AsCuSe (P-3m1) by PET-MAD-S 1.6 (machine-learned potential) -> K0 67 GPa
AgAlCa2S4 (I-42m) by DFT-PBEsol -> K0 52 GPa
AlN5Sc2Y2 (R-3m) by DFT-PBEsol -> K0 196 GPa
LaPt2Sb2Sr (P-3m1) by HSE12s -> K0 79 GPa
Ge3Sn3Se2Te4 (C2/m) by PET-MAD-S 1.6 (machine-learned potential) -> K0 27 GPa
NbO8ScSi2 (I-4m2) by DFT-PBEsol -> K0 224 GPa
AlAsBi4Ga4 (R3m) by PET-OMAD-S (machine-learned potential) -> K0 43 GPa
Mg3Sc2Rh (P4/mmm) by MACE-MPA-0 (machine-learned potential) -> K0 52 GPa
N2SeSnV4 (P-6m2) by DFT-PBEsol -> K0 160 GPa
IrMg6Pd2 (P-3m1) by DFT-PBEsol -> K0 75 GPa
Zr4CN3 (P2/m) by MACE-MPA-0 (machine-learned potential) -> K0 224 GPa
CHf2Zr2 (P4/mmm) by SevenNet-0 (machine-learned potential) -> K0 135 GPa
GaIn2Ir2Pd (I4mm) by DFT-PBEsol -> K0 183 GPa
Ag4AlY (F-43m) by DFT-PBEsol -> K0 103 GPa
LaMgNO (Pmc21) by MACE-MPA-0 (machine-learned potential) -> K0 86 GPa
CdZn3O4 (P-4m2) by DFT-PBEsol -> K0 134 GPa